First-principles data

GaAl2AsSb2 (space group P3m1, No. 156); DFT-PBE; Voigt–Reuss–Hill shear modulus: 31.37 GPa; polycrystalline Young's modulus (Hill): 78.34 GPa; C11: 98.23 GPa; C12: 31.80 GPa; C13: 25.26 GPa; C33: 106.5 GPa
NiAs-type SnCu (space group P6_3/mmc, No. 194), (10-10) facet, film thickness 7.1 Å; DFT (LDA); mean nearest-neighbour (NN) spacing: 2.510 Å; slab thickness between the outermost nuclei: 5.330 Å; shortest interatomic distance: 2.447 Å
Mg3P2 (space group P-3m1), (11-20) surface, 12.4 Å film; DFT-r2SCAN (remark: doubtful: it includes the strain energy of another functional's geometry); surface energy γ: 0.97 J m⁻²
Zr5Al2C3 (space group C2/m, No. 12), neutral Al vacancy, simulation box of 30 atoms; DFT-r2SCAN; DOS within ~0.4 eV of EF: 0.373 states/eV per atom
Si4C (space group I-4m2, No. 119); PET-OMat-S (machine-learned potential); V/N: 15.9 Å^3/atom
TiNbCN (space group P4/mmm, No. 123); DFT-r2SCAN; DOS within ~0.4 eV of EF: 0.382 states/eV per atom
In3PAs2 (space group Imm2, No. 44), (010) facet, film thickness 19.2 Å; TPSS; electron affinity: 4.22 eV
Ag3Pd (space group Pm-3m, No. 221); MACE-MPA-0 (machine-learned potential); V/N: 17.2 Å^3/atom
Cd4S3Te (space group R-3m); AM05 (remark: doubtful: it includes the strain energy of another functional's geometry); formation energy per atom: -0.43 eV per atom
wurtzite indium phosphide, (11-20) facet, film thickness 8.4 Å; DFT-r2SCAN; mean nearest-neighbour (NN) spacing: 2.517 Å; slab thickness between the outermost nuclei: 6.660 Å; shortest interatomic distance: 2.493 Å
ferroelectric LiNbO3 (space group R3c), Mn substituting for Li, 12.5% Mn; DFT-PBE (remark: doubtful: the moment doesn't fit the electron count, so bands are partly filled on this k-mesh); net spin magnetic moment per cell: 4.603 μB; largest local spin magnetic moment μ_spin: 3.909 μB
Ga8P5N3 (space group I4/mmm, No. 139); MACE-MPA-0 (machine-learned potential); formation energy per atom: 0.17 eV per atom
ordered WGe0.75Si1.25 (space group Amm2, No. 38); DFT (LDA); DOS within ~0.4 eV of EF: 0.185 states/eV per atom
ordered WS1.5Se0.5 (space group C2/m, No. 12); PBE0@PBE; calculated lowest direct bandgap: 2.646 eV
CrB-type nickel monoboride, (001) facet, film thickness 8.9 Å; DFT (LDA) (remark: doubtful: it includes the strain energy of another functional's geometry); surface energy γ: 3.01 J m⁻²
LiAg2 (space group P2/m); MACE-MPA-0 (machine-learned potential); K0: 49 GPa